Simulation summary

Calculations on Sc3TiTa2 (P4mm) with DFT (r2SCAN) yield a degree of current spin polarization (negative when minority-spin dominated) of 0.00 %, a minimum plasma energy ħω_p over all directions of 1.06 eV, a largest plasma energy ħω_p along any direction of 3.63 eV, a resistivity scaling figure of merit ρ0 × λ of 14.7 10⁻¹⁶ Ω m², a product of bulk resistivity and mean free path along the most favourable axis of 10.3 10⁻¹⁶ Ω m² and a ρλ along the worst axis of 106.4 10⁻¹⁶ Ω m². Calculations on NaYCd2Te4 (P-3m1) with r²SCAN+rVV10 yield a magnetic moment per atom of 0.00 μB/atom. Calculations on disodium trisulfide (Cm) with DD-r²SCANH yield a DD-r²SCANH Eg(min. direct) − Eg(fundamental) of 0.39 eV. With DFT (r2SCAN), we obtain for Mg2Ti3AlB12 (P6/mmm) an atomic volume of 8.8 Å^3/atom. With HSE06+D3, we obtain for BaMgCdAs2 (P4/nmm) a calculated direct band gap of 1.03 eV, a calculated electronic band gap Eg with SOC included of 0.89 eV, a theoretical density of 5.75 g/cm^3 and a decomposition energy (negative if stable) of 35 meV per atom. With r²SCAN+rVV10, we obtain for Mo3B2S9 (P-62m) (temperature: 300) a lattice thermal conductivity κL in the c direction at 300 K from the phonon BTE with the r2SCAN functional of 1.17 W m⁻¹ K⁻¹. Calculations on BiCd2BF4 (I-4) with hybrid DFT (HSE06) yield a magnetic moment per atom of 0.00 μB/atom. With DFT (r2SCAN), we obtain for lanthanum rhodium oxide (Pnma) a theoretical density of 7.68 g/cm^3 and a crystal binding energy relative to isolated atoms of 5.96 eV/atom. Experiment gives it a density of 7.866 g/cm³ (perovskite, from unit-cell volume). With DFT (r2SCAN), we obtain for aluminum monophosphide (Pbam) a R(58.4 nm) from TDDFT of 4.8 %, a R(30.4 nm) from TDDFT of 0.15 %, a TD-DFT optical penetration depth δp at λ = 58.4 nm of 59.6 nm and a TD-DFT optical penetration depth δp at λ = 30.4 nm of 318.1 nm. With isotropic Eliashberg theory in r²SCAN, we obtain for ThTl3 (Pm-3m) a Tc obtained from the isotropic Eliashberg equations with the r²SCAN functional of 0.3 K. Experimentally, it has a superconducting temperature of 0.87 K. With r²SCAN+rVV10, we obtain for LiMgSb (P4/nmm) a shear modulus μ of 14 GPa and a Young's modulus (Y) of 36 GPa. With DFT (r2SCAN), we obtain for the (010) Ti2Sn3O10 surface (Cmm2) an ionization potential (IP) of 7.80 eV. Calculations on Lu2GeO5 (Pnnm) with r²SCANh yield a calculated direct band gap of 5.00 eV, a theoretical density of 6.50 g/cm^3 and a decomposition energy (negative if stable) of 74 meV per atom. Calculations on palladosilicide (dipalladium silicide) with DFT (r2SCAN) yield a degree of current spin polarization (negative when minority-spin dominated) of 0.00 %, a minimum plasma energy ħω_p over all directions of 4.19 eV, a largest plasma energy ħω_p along any direction of 4.94 eV, a resistivity scaling figure of merit ρ0 × λ of 18.9 10⁻¹⁶ Ω m², a product of bulk resistivity and mean free path along the most favourable axis of 14.7 10⁻¹⁶ Ω m² and a ρλ along the worst axis of 22.0 10⁻¹⁶ Ω m². Calculations on Zn3Ti4Mo3O20 (P2/c) with r²SCANh (remark: without LO-TO splitting) yield a highest Γ-point phonon frequency of 915 cm⁻¹. With r²SCAN+U, we obtain for Rb3MoO4 (Pnma) a theoretical density of 4.14 g/cm^3 and a decomposition energy (negative if stable) of -10 meV per atom. Calculations on LuY2Ga3O9 (P6_3cm) (temperature: 300) with Boltzmann equation in r²SCAN yield a mean phonon thermal conductivity at 300 K calculated with the r2SCAN functional of 12.1 W m⁻¹ K⁻¹, a lowest directional κL at 300 K (r2SCAN, phonon BTE) of 10.63 W m⁻¹ K⁻¹, a ratio of largest to smallest principal lattice thermal conductivity at 300 K from the phonon Boltzmann equation at the r²SCAN level of 1.43, a r2SCAN BTE mode-averaged phonon linewidth normalized by frequency at 300 K of 2.47 % and an off-diagonal share of the lattice thermal conductivity at 300 K from r2SCAN Boltzmann transport of 4.99 %. With DFT (r2SCAN), we obtain for LiYFeH6 (F-43m) a shear modulus μ of 53 GPa and a Young's modulus (Y) of 130 GPa. With DFT (r2SCAN), we obtain for the (211) surface of BaSrScTaO6 (I-4) an E_surf of 1.37 J m⁻². Calculations on elpasolite Cs2KFeF6 with DFT (r2SCAN) (remark: the magnetic order is undecided) yield a maximum atomic magnetic moment μ_max of 4.03 μ_B, a saturation magnetic polarisation Js of 0.32 T and an energetic preference for ferromagnetism over the lowest-lying alternative ordering of 0.0 meV per magnetic atom. With r²SCAN+rVV10, we obtain for BiSbAsTe3SI (R3m) a theoretical density of 6.27 g/cm^3, a decomposition energy (negative if stable) of 39 meV per atom and a crystal binding energy relative to isolated atoms of 2.73 eV/atom. Calculations on Co2Al2Si (P-3m1) with DFT (r2SCAN) yield an atomic volume of 12.7 Å^3/atom. With hybrid DFT (HSE06), we obtain for HgCd2SeS2 (Imm2) a calculated Eg of 1.21 eV. With r²SCAN+rVV10, we obtain for BeAlB (F-43m) a bulk modulus B of 146 GPa.